Simulation summary

[GGA-PBEsol] Nb2WTiO8 in Pm: calculated energy band gap = 0.00 eV